{"compound": "ZnEt2 adsorbed on α-cristobalite SiO2(101) with 2.4 OSiMe3 and 2.4 OH per nm²", "system": "associative (non-dissociative) adsorption at 0.61 nm⁻²", "method": "r2SCAN+rVV10", "remark": "distant slab atoms move, so it may depend on the cell's size; one of several forms of this termination", "surface distortion energy [eV]": 0.17, "distortion energy of the adsorbate, E_dist,ads [eV]": 0.06, "adsorbate-surface interaction energy E_int at the adsorbed geometry [eV]": -1.12, "E_ads,nl (nonlocal dispersion part of the adsorption energy) [eV]": -0.58}
{"compound": "1-dimethylamino-2-methyl-2-propanol adsorbed on hydroxylated α-Al2O3(0001), with 15.3 bridging OH per nm²", "system": "associative (non-dissociative) adsorption at 0.73 nm⁻²", "method": "r2SCAN+rVV10", "surface distortion energy [eV]": 0.08, "distortion energy of the adsorbate, E_dist,ads [eV]": 0.14, "adsorbate-surface interaction energy E_int at the adsorbed geometry [eV]": -1.33, "E_ads,nl (nonlocal dispersion part of the adsorption energy) [eV]": -0.46}
{"compound": "NF3 on 2×1-reconstructed Si0.5Ge0.5(100) with both atoms of each dimer capped by one H", "system": "associative (non-dissociative) adsorption at 0.82 nm⁻²", "method": "r2SCAN+rVV10", "remark": "one random arrangement of the alloy; at best metastable, as a reacted form is lower in r2SCAN+rVV10", "surface distortion energy [eV]": 0.00, "distortion energy of the adsorbate, E_dist,ads [eV]": 0.00, "adsorbate-surface interaction energy E_int at the adsorbed geometry [eV]": -0.18, "E_ads,nl (nonlocal dispersion part of the adsorption energy) [eV]": -0.14, "change in zero-point vibrational energy on adsorption [eV]": 0.01, "maximum adsorbate vibrational wavenumber (harmonic approximation) [1/cm]": 1037}
{"compound": "SiMe3F adsorbed on hydroxylated monoclinic HfO2(-111), with 2.3 terminal OH and 2.3 bridging OH per nm²", "system": "associative (non-dissociative) adsorption at 0.76 nm⁻²", "method": "r2SCAN+rVV10", "remark": "at best metastable, as a reacted form is lower in r2SCAN+rVV10", "surface distortion energy [eV]": 0.14, "distortion energy of the adsorbate, E_dist,ads [eV]": 0.10, "adsorbate-surface interaction energy E_int at the adsorbed geometry [eV]": -1.29, "E_ads,nl (nonlocal dispersion part of the adsorption energy) [eV]": -0.39}
{"compound": "TaCl5 on a TiN(111) slab whose next N layer is fully exchanged for O", "system": "associative (non-dissociative) adsorption at 1.08 nm⁻²", "method": "r2SCAN+rVV10", "remark": "an idealized termination", "surface distortion energy [eV]": 0.01, "distortion energy of the adsorbate, E_dist,ads [eV]": 0.11, "adsorbate-surface interaction energy E_int at the adsorbed geometry [eV]": -0.63, "E_ads,nl (nonlocal dispersion part of the adsorption energy) [eV]": -0.48, "change in zero-point vibrational energy on adsorption [eV]": 0.01, "maximum adsorbate vibrational wavenumber (harmonic approximation) [1/cm]": 427}
{"compound": "COS adsorbed on bare anatase TiO2(101)", "system": "coverage 0.86 per nm², intact", "method": "r2SCAN+rVV10", "surface distortion energy [eV]": 0.05, "distortion energy of the adsorbate, E_dist,ads [eV]": 0.01, "adsorbate-surface interaction energy E_int at the adsorbed geometry [eV]": -0.56, "E_ads,nl (nonlocal dispersion part of the adsorption energy) [eV]": -0.19, "change in zero-point vibrational energy on adsorption [eV]": 0.02, "maximum adsorbate vibrational wavenumber (harmonic approximation) [1/cm]": 2085}
{"compound": "C2H2 on the 2×1 Si(100) surface, each dimer half OH- and half H-terminated, with the OH ends all on one side of the row", "system": "associative (non-dissociative) adsorption at 0.85 nm⁻²", "method": "r2SCAN+rVV10", "remark": "at best metastable, as a reacted form is lower in r2SCAN+rVV10", "surface distortion energy [eV]": 0.05, "distortion energy of the adsorbate, E_dist,ads [eV]": 0.00, "adsorbate-surface interaction energy E_int at the adsorbed geometry [eV]": -0.40, "E_ads,nl (nonlocal dispersion part of the adsorption energy) [eV]": -0.11, "change in zero-point vibrational energy on adsorption [eV]": 0.03, "maximum adsorbate vibrational wavenumber (harmonic approximation) [1/cm]": 3473}
{"compound": "EtNH2 adsorbed on Ru(0001), with a quarter layer of O in hcp hollows (2×2)", "system": "associative (non-dissociative) adsorption at 0.99 nm⁻²", "method": "r2SCAN+rVV10", "surface distortion energy [eV]": 0.06, "distortion energy of the adsorbate, E_dist,ads [eV]": 0.03, "adsorbate-surface interaction energy E_int at the adsorbed geometry [eV]": -1.92, "E_ads,nl (nonlocal dispersion part of the adsorption energy) [eV]": -0.35}